According to DFT-PBEsol, a freestanding sheet of WS2 (uniaxial ΔL/L0 = +1% along the in-plane direction orthogonal to a shortest lattice vector) has a conduction band minimum below the vacuum level of 3.84 eV. At the DFT-PBE level, rhombohedral Al3Co4Si in R3 (biaxial ε∥ = -0.8%, (0001) plane) shows a (0001) out-of-plane strain of 0.531 %. According to DFT-PBE, monoclinic Sn5Sb in Cm has a mean atomic volume of 28.6 Å³/atom. According to PET-OMat-S (machine-learned potential), rhombohedral NbSnH4 in R-3m has a ΔHf of 0.15 eV atom⁻¹. At the PBE+U level, cubic Ni4Mn3ErO12 in Im-3 shows a mean atomic volume of 10.0 Å³/atom. According to DFT-PBEsol, trigonal ordered Mg0.375Cd0.625 in P3m1 (uniaxial [1-100] strain of +1.5%) has a unit-cell parameter a of 3.177 Å, a c-axis length of 19.55 Å, a crystal density of 6.224 g cm⁻³, a ⟨dNN⟩ of 3.025 Å, a d_min(Cd–first shell) of 3.019 Å and a d_max from Cd to its first coordination shell of 3.177 Å. Experiment gives unstrained SrTiO3 (tausonite, cubic perovskite, Pm-3m) a density of 5.12 g/cm³. At the DFT-PBE level, cubic SrTiO3 in Pm-3m (-0.5% biaxial strain in the (001) plane) shows a crystal density of 5.011 g cm⁻³, a ⟨dNN⟩ of 2.126 Å, a d_min(O–first shell) of 1.961 Å, a d_max from O to its first coordination shell of 1.977 Å and a (001) out-of-plane strain of 0.319 %. According to SCAN, orthorhombic Ru3TaO8 in Cmmm has a density of states N(E) averaged over approximately EF ± 0.4 eV of 0.568 states/eV per atom. At the DFT-PBEsol level, monoclinic Cu2Ag3Cl5 in C2/m (biaxial ε∥ = -2%, (010) plane) (remark: doubtful) shows a (010) out-of-plane strain of 1.333 %. According to revTPSS, monoclinic NiCo2RuSi8 in P2/m (remark: doubtful: it includes the strain energy of another functional's geometry) has a ΔHf of -0.46 eV atom⁻¹. At the PET-MAD-S 1.6 (machine-learned potential) level, orthorhombic SnZnAg6 in Pmm2 (at 5 gigapascals) shows a mean atomic volume of 16.7 Å³/atom. At the DFT-PBE level, SnSi4Ge5 in R3m (-1% biaxial strain in the (0001) plane) (remark: doubtful) shows a density of states N(E) averaged over approximately EF ± 0.2 eV of 0.074 states/eV per atom.